First-principles data

DFT-LDA predicts that a neutral missing gallium atom (VGa) in trigonal AlAsGaN (space group P3m1, trigonal) (calculated in a cell of 36 atoms) has a density of states within about 0.4 eV of the Fermi energy of 0.181 states/eV per atom.
DFT (PBE) gives a (100) slab of orthorhombic CoGePtSi (space group Pmn2<sub>1</sub>, orthorhombic) (film thickness 3.5 Å) (remark: doubtful: it includes the strain energy of another functional's geometry) a surface formation energy of 1.2 J/m2.
PBE+D3 predicts that a (010) slab of monoclinic O<sub>2</sub>Si (space group Cc, monoclinic) (film thickness 13.1 Å) has a valence band maximum below the vacuum level of 6.5 eV. In the lab, O2Si (amorphous) shows an ionisation energy of 9.4 eV.
DFT-LDA gives the (100) surface of CoP (space group Pnma) (7.5 Å film) a workfunction of 5.1 eV.
DFT (PBEsol) predicts that monoclinic AsLi<sub>4</sub>P<sub>3</sub>Se<sub>8</sub> (space group Cm, monoclinic) has a ΔE<sub>f</sub> of -0.5 eV atom⁻¹.
PET-MAD-S 1.6 (machine-learned potential) predicts that rhombohedral C<sub>3</sub>Hf<sub>2</sub>NZr<sub>2</sub> (space group R-3m, rhombohedral) (remark: without LO-TO splitting) has a highest optical phonon frequency at Γ of 648 1/cm.
HSE06 hybrid DFT predicts that a (11-20) slab of trigonal HgMnSeTe (space group P3m1, trigonal) (film thickness 8.8 Å) (remark: not the ground state) has a maximum local spin moment of 4.488 μB.
DFT (PBEsol) gives a neutral Hf-on-Rh antisite in HfRh3 (space group Pm-3m) (32-atom cell) a density of states within about 0.4 eV of the Fermi energy of 0.832 states/eV per atom.